| Compound | Symmetry | System | Functional | Result | experiment |
|---|---|---|---|---|---|
| MgCuAgZn6 | Cm | under biaxial strain of +1.5% in the (010) plane | HSE06 hybrid DFT | density of states within about 0.2 eV of the Fermi level 0.222 states/eV per atom | - |
| NbV2Si | Ama2 | - | optB86b-vdW | density of states within about 0.2 eV of the Fermi level 1.349 states/eV per atom | - |
| MgTaPtAu | P4mm | - | optB88-vdW | density of states within about 0.2 eV of the Fermi level 0.548 states/eV per atom; mean Fermi velocity 5.475 10⁵ m/s | - |
| YPtPdIn | P63mc | - | MS-PBEl | density of states within about 0.2 eV of the Fermi level 0.565 states/eV per atom | - |
| Cr2FeN | P63/mmc | - | DFT (PBEsol) | density of states within about 0.2 eV of the Fermi level 0.975 states/eV per atom; shear modulus (Hill average) 141.6 GPa; Young's modulus (Hill average) 367.2 GPa; elastic constant C11 498.9 GPa; elastic constant C12 157.1 GPa; elastic constant C13 210.1 GPa | - |
| Rh3AgCu2Al2 | Pmmm | [010] axis strained uniaxially by +1.6% | DFT (PBEsol) | density of states within about 0.2 eV of the Fermi level 0.376 states/eV per atom; energy relative to the unstrained cell 2.428 meV/atom; uniaxial stress, positive in tension 3.649 GPa | - |
| YRuZn4 | F-43m | - | rVV10 | density of states within about 0.2 eV of the Fermi level 0.643 states/eV per atom; shear modulus (Hill average) 55.57 GPa; Young's modulus (Hill average) 142.5 GPa; elastic constant C11 181.5 GPa; elastic constant C12 72.63 GPa; elastic constant C44 56.33 GPa | - |
| Co2NiAl5 | I4mm | [100] axis strained uniaxially by +1.2% | DFT (PBEsol) | density of states within about 0.2 eV of the Fermi level 0.505 states/eV per atom; energy relative to the unstrained cell 0.322 meV/atom; uniaxial stress, positive in tension 1.098 GPa | - |
| Co2NiPt3 | P3m1 | - | TPSS | density of states within about 0.2 eV of the Fermi level 1.115 states/eV per atom; spin polarisation near the Fermi level -66.15 %; largest spin moment on one atom 2.051 μB | - |
| Ge7C | P-43m | +1.6% biaxial strain in the (111) plane | GFN1-xTB (tight binding) | density of states within about 0.2 eV of the Fermi level 0.099 states/eV per atom; energy relative to the unstrained cell 4.960 meV/atom; mean in-plane stress, positive in tension 2.281 GPa | - |
| Mo3Pt5 | Pmm2 | - | DFT (PBEsol) | density of states within about 0.2 eV of the Fermi level 0.887 states/eV per atom | - |
| Mn4N | Pm-3m | - | MS1 | density of states within about 0.2 eV of the Fermi level 0.955 states/eV per atom; spin polarisation near the Fermi level 51.84 %; largest spin moment on one atom 2.980 μB | ordered moment 3.85 μB (ε, for Mn, 77 K, corner site Mn I (0,0,0), neutron diffraction) |
| VZn3 | P63/mmc | constrained to the VAu3 lattice | DFT (PBEsol) | density of states within about 0.2 eV of the Fermi level 1.000 states/eV per atom; largest spin moment on one atom 1.924 μB | - |
| tetragonal Mo2B | I4/mcm | under biaxial strain of +3% in the (100) plane | r2SCAN meta-GGA | density of states within about 0.2 eV of the Fermi level 0.617 states/eV per atom; energy relative to the unstrained cell 34.83 meV/atom; mean in-plane stress, positive in tension 14.90 GPa | - |
| CaCuAs | P4/nmm | - | SCAN | density of states within about 0.2 eV of the Fermi level 0.056 states/eV per atom | - |
| Mo4Ir | I4/m | - | r2SCAN meta-GGA | density of states within about 0.2 eV of the Fermi level 1.058 states/eV per atom; shear modulus (Hill average) 84.66 GPa; Young's modulus (Hill average) 231.1 GPa; elastic constant C11 416.7 GPa; elastic constant C12 181.7 GPa; elastic constant C13 259.1 GPa | - |